Within DFT-r2SCAN, Pb₃Mg₃Sc₂ (P6₃/mcm, No. 193) is found to have a density of 6.49 g/cm³, an energy above competing phases of 36 meV/atom, a cohesive energy of 3.02 eV/atom and a states at Fermi level of 0.26 per eV per atom. Rh₂Ru₂Y₅ (I4/mmm, No. 139) was studied in r2SCAN+rVV10, where its density equals 7.40 g/cm³, its energy above competing phases equals -2 meV/atom, its cohesive energy equals 5.75 eV/atom and its states at Fermi level equals 0.33 per eV per atom. Rb(HNO3)2(NO3) (P1) was studied in r2SCAN+rVV10, where its density equals 2.38 g/cm³, its energy above competing phases equals 9 meV/atom and its cohesive energy equals 3.74 eV/atom. Within DFT-r2SCAN, Au₃Co₂Nb₃ (P2/m, No. 10) is found to have a density of 12.76 g/cm³, an energy above competing phases of 113 meV/atom, a cohesive energy of 4.91 eV/atom and a states at Fermi level of 0.61 per eV per atom. Within DFT-r2SCAN, In₈Sc₇MgTe₁₆ (C2/m, No. 12) is found to have a density of 5.61 g/cm³, an energy above competing phases of 33 meV/atom, a cohesive energy of 3.63 eV/atom and a states at Fermi level of 0.07 per eV per atom. Within r2SCAN+rVV10, antimony triazide (P-1, No. 2) is found to have a density of 2.92 g/cm³, an energy above competing phases of 606 meV/atom and a cohesive energy of 4.02 eV/atom. Ga₂Mo₂TaB₄ (Immm, No. 71) was studied in DFT-r2SCAN, where its density equals 9.53 g/cm³, its energy above competing phases equals 31 meV/atom, its cohesive energy equals 5.98 eV/atom and its states at Fermi level equals 0.22 per eV per atom. Ga₂Tl₂Ti₇B₈ (Pmn2₁, No. 31) was studied in DFT-r2SCAN, where its density equals 6.86 g/cm³, its energy above competing phases equals 74 meV/atom, its cohesive energy equals 5.62 eV/atom and its states at Fermi level equals 0.30 per eV per atom. Within DFT-r2SCAN, TiBaTeO₆ (Pnma, No. 62) is found to have a density of 5.76 g/cm³, an energy above competing phases of 45 meV/atom and a cohesive energy of 5.30 eV/atom. Na6O(CO3)2 (R-3) was studied in DFT-r2SCAN, where its density equals 2.32 g/cm³, its energy above competing phases equals 63 meV/atom and its cohesive energy equals 4.48 eV/atom. Within r2SCAN+U, Ni11Mn3O16 (C2/m) is found to have a density of 6.04 g/cm³ and an energy above competing phases of 17 meV/atom. Within r2SCAN+rVV10, In₂Rb₂Te₃Se (Fmm2, No. 42) is found to have a density of 5.15 g/cm³, an energy above competing phases of 11 meV/atom and a cohesive energy of 3.07 eV/atom.